First-principles data

Compound	Space group	Case	Functional	Calculated lowest direct bandgap [eV]
C18H12N4	P-1	-	r2SCAN+D4+SOC	1.645
C6H5NO3	P21/m	-	r2SCAN+D3(BJ)-ATM	3.044
In2GaAl5N8	Cm	-	HSE06	3.274
Cd3 Se1 Te2	I-4m2	in the Hg3SeTe2 lattice	GGA-PBEsol	0.442